First-principles data

When As$_{3}$SbTe$_{6}$ [P3m1] is calculated with optB86b-vdW, the mass density is 6.23 g/cm³ and the formation energy with respect to competing phases is 16 meV per atom.

We ran r2SCAN on SnGe2O6 [P-31m] and found that its formation enthalpy is -1.81 eV atom⁻¹.

When Ca$_{2}$In [Pnma] is calculated with r2SCAN, the mass density is 3.36 g/cm³, the formation energy with respect to competing phases is -2 meV per atom, the cohesive energy is 2.66 eV atom⁻¹ and the electronic density of states at the Fermi level N(E$_{F}$) is 0.65 per eV per atom.

We ran HSE06 on O$_{3}$SbY [P2$_{1}$/c] and found that its calculated band gap is 3.05 eV.

When UO2Br2 [Cmmm] is calculated with HSE06, the calculated direct gap E$_{g}$^dir is 3.21 eV.

We ran r2SCAN+rVV10 on BeGe$_{2}$N$_{4}$Zn [Pmn2$_{1}$] and found that its calculated band gap is 2.87 eV.

When AsBiCd$_{2}$O$_{6}$ [Cmc2$_{1}$] is calculated with HSE06, the calculated band gap is 3.70 eV.

We ran r2SCAN on Al$_{2}$GeO$_{6}$Zn [R3] and found that its mean atomic volume is 9.1 Å^3/atom.

When BaSe$_{4}$SnTl$_{2}$ [I-42m] is calculated with HSE06, the calculated band gap is 1.55 eV.

When BiGaHf$_{2}$Pd$_{2}$ [P-4m2] is calculated with r2SCAN, the magnetic moment per atom is 0.00 Bohr magnetons per atom.

We ran r2SCAN, from the Fermi surface on Hg3Tl7 [P63mc] and found that its mean intraband plasma frequency is 3.35 eV.

We ran r2SCAN on CaBiHg2F7 [P1] and found that its magnetic moment per atom is 0.00 Bohr magnetons per atom.

When As$_{2}$FeLi$_{4}$ [Pma2] is calculated with r2SCAN, the largest site-resolved magnetic moment is 3.23 μB, the saturation magnetization is 0.00 T and the energetic preference for ferromagnetism over the lowest-lying alternative ordering is -64 meV per magnetic atom.

When Mg$_{2}$CoH$_{5}$ (magnesium cobalt hydride) [I4mm] is calculated with r2SCAN, the mean atomic volume is 8.0 Å^3/atom.

When LiNbS$_{2}$ [R3m] is calculated with HSE06, the calculated direct gap E$_{g}$^dir is 1.97 eV.

When LaNi$_{4}$Sn [P-6m2] is calculated with PBEsol, the magnetic moment per atom is 0.00 Bohr magnetons per atom.

When B-vanadium(V) oxide is calculated with r2SCAN, the mass density is 4.23 g/cm³ and the cohesive energy is 5.79 eV atom⁻¹. In the lab, V2O5 (Pmmn) shows a density of 3.357 g/cm³ and a cohesive energy of 5.6292 eV per atom (0 K).

When RhH$_{2}$ (rhodium dihydride) [Fm-3m] is calculated with linear response in r2SCAN, the electron-phonon mass enhancement parameter λ at the r2SCAN level is 0.37.

We ran r2SCAN on CaMg2Pd [Cmcm] and found that its mass density is 3.51 g/cm³, its formation energy with respect to competing phases is -10 meV per atom, its cohesive energy is 2.88 eV atom⁻¹ and its electronic density of states at the Fermi level N(E$_{F}$) is 0.56 per eV per atom.

We ran r2SCAN, averaged at 300 K on Be$_{3}$O$_{4}$Ra [P-62c] and found that its average hole effective mass is 1.44 m0.

When Cs$_{2}$O$_{6}$Sb$_{3}$Tl [C2] is calculated with an optimally tuned hybrid with spin-orbit coupling, the calculated band gap is 3.62 eV.

We ran r2SCAN+rVV10 on AsK$_{3}$Sb$_{2}$Sn$_{3}$ [Cmc2$_{1}$] and found that its mean atomic volume is 34.2 Å^3/atom.

When CsTeTl [P3m1] is calculated with r2SCAN+rVV10, the mean atomic volume is 44.2 Å^3/atom.

When BaFMnSb [P4/nmm] is calculated with r2SCAN+rVV10, the magnetic moment per atom is 0.00 Bohr magnetons per atom.